DFT results

CaHf4N6 (space group Cmcm) was studied in r2SCAN with spin–orbit coupling, where its valence-band spin-splitting energy equals 0.00 meV, its valence-band linear Rashba/Dresselhaus spin-splitting coefficient equals 0.00 eV Å, its conduction band spin-splitting energy equals 0.00 meV and its conduction-band spin-splitting coefficient α equals 0.00 eV Å.
Within r2SCAN, ScHfPd2Al4 (space group Amm2) (remark: metallic, and in good metals electrons carry most of the heat) is found to have a B/G of 1.80, a speed of longitudinal sound waves of 5.79 km s⁻¹, a transverse acoustic velocity of 3.27 km s⁻¹, an average sound speed v_avg of 3.64 km s⁻¹, a Debye temperature TD of 422 K and a minimum lattice thermal conductivity of 1.0 W/mK.